1. GaSe/GaSe bilayer at 0° twist with its top layer translated halfway from AbbA BccB to AbbA CaaC registry, -2% in-plane biaxial strain, sites labeled bottom to top, uppercase for anions and lowercase for cations: rev-vdW-DF2 (remark: not checked against measurements; sensitive to the choice of valence shells) energy relative to AbbA BccB stacking 12.82 meV per unit cell, interlayer spacing between the facing atomic planes 3.364 Å
2. bilayer of GaSe-type Ga2SSe (Se-Ga-Ga-S from the bottom) on GaSe in AbbA CaaC stacking, sites labeled bottom to top, uppercase for anions and lowercase for cations, strained to the same lattice parameter: HSE06-D3(BJ) on r2SCAN+rVV10 geometries (remark: not checked against measurements; sensitive to the layer spacing, which this method didn't relax) energy relative to AbbA BccB stacking -0.36 meV per unit cell
3. parallel bilayer of GaSe-type InTe in AbbA AbbA stacking, stacking listed bottom to top, anions in uppercase: optB86b-vdW (remark: not checked against measurements; sensitive to the choice of valence shells) energy relative to AbbA BccB stacking 110.67 meV per unit cell, interlayer spacing between the facing atomic planes 4.120 Å